{"formula": "TiWMo2Al12", "sg": "#2", "xc": "PBEsol", "remark": "doubtful: it includes the strain energy of another functional's geometry", "ΔE_mix vs. C2/m TiMoAl6 and C2/m WMoAl6 [meV atom⁻¹]": -15.76}